First-principles data

- N_O defect in a-In-Ga-Zn-O with a cation ratio of In:Ga:Zn = 2:1:3, at an O site originally bonded to In at 2.19 Å, In at 2.22 Å, In at 2.23 Å, In at 2.25 Å: HISS (remark: a learned potential made the glass; not checked against measurements, and a related check on crystals missed; a single hole may be bound too weakly; one site in one model; includes a lasting rearrangement of the glass) (0/1+) level's depth below the conduction band minimum 1.26 eV, (1-/0) level's depth below the conduction band minimum 1.06 eV, (0/1+) level relative to the valence band maximum 2.05 eV, (1-/0) level relative to the valence band maximum 2.25 eV
- H interstitial defect in a low-density amorphous InGaZnO4 network (5.24 g cm⁻³), 168-atom sample no. 4: HSE06 (relaxed in HSE06) (remark: a learned potential made the glass; not checked against measurements; the RPA puts such levels lower in energy) +1/-1 charge-state transition level measured downward from the CBM (each charge at its preferred site, non-hydride configurations excluded at -1) -0.66 eV, thermodynamic (+1/-1) level measured downwards from the conduction band minimum, with the site optimized separately for each charge state -0.25 eV
- O_i in a-In2O3, at a site where it rests at charge 0 as a peroxide ion, with O bonded to In at 2.13 Å, In at 2.21 Å, and O bonded to In at 2.18 Å, In at 2.28 Å: HSE06 (remark: a learned potential made the glass; not checked against measurements, and a related check on crystals missed; the RPA puts such levels lower in energy; one site in one model) (2-/0) level's depth below the conduction band minimum 0.31 eV
- a-Ga-Zn-O (Ga:Zn = 5:1) containing an H_i defect, 174-atom sample no. 2: HSE06 (relaxed in HSE06) (remark: a learned potential made the glass; not checked against measurements; the RPA puts such levels lower in energy) +1/-1 charge-state transition level measured downward from the CBM (each charge at its preferred site, non-hydride configurations excluded at -1) -0.10 eV, thermodynamic (+1/-1) level measured downwards from the conduction band minimum, with the site optimized separately for each charge state 0.08 eV
- N_O defect in a-In-Ga-Zn-O with a cation ratio of In:Ga:Zn = 4:2:3, at an O site originally bonded to Ga at 1.85 Å, Zn at 1.87 Å, In at 2.14 Å: HISS (remark: a learned potential made the glass; not checked against measurements, and a related check on crystals missed; one site in one model) (1-/1+) level's depth below the conduction band minimum 1.02 eV, (1-/1+) level relative to the valence band maximum 1.95 eV
- N_O defect in a-In-Ga-Zn-O with a cation ratio of In:Ga:Zn = 3:2:1, at an O site originally bonded to Ga at 1.87 Å, Zn at 2.04 Å, Zn at 2.09 Å, In at 2.10 Å: HSE06 (relaxed in HSE06) (remark: a learned potential made the glass; not checked against measurements, and a related check on crystals missed; one site in one model) (1-/0) level's depth below the conduction band minimum 1.21 eV, (1-/0) level relative to the valence band maximum 1.40 eV
- O-site N in amorphous In-Ga mixed oxide ([In]:[Ga] = 1:2), at an O site originally bonded to Ga at 1.90 Å, Ga at 1.90 Å, Ga at 1.97 Å, In at 2.54 Å: r²SCAN (remark: a learned potential made the glass; not checked against measurements, and a related check on crystals missed; the RPA puts such levels lower in energy; one site in one model) (1-/1+) level's depth below the conduction band minimum 1.30 eV
- oxygen vacancy (V_O) in amorphous gallium zinc oxide with Ga:Zn = 1:5, 150-atom sample no. 4: HISS (remark: a learned potential made the glass; not checked against measurements) thermodynamic (+2/0) level measured downwards from the conduction band minimum, with the site optimized separately for each charge state 0.42 eV